Simulation summary

According to r²SCAN on HSE06 geometries, Si on Hf's site next to a vacancy of O in HfO2 (space group Pca21) (charge -3, spin 1/2, on the O site with 3 Hf at a mean 2.10 Å, about C1 symmetry, nucleus: Hf with 6 O at 2.03 to 2.23 Å, 3.14 Å from the atom with the most spin) (remark: hardly checked against measurements for such a metal; the electron may be partly the host's own; the orbital term is left out, and may be large; the isotropic part lacks core polarization) has a ¹⁷⁷Hf Fermi contact hyperfine interaction of 197 MHz and a ¹⁷⁷Hf anisotropic hyperfine parameter b (A∥ = a + 2b) of 9.37 MHz.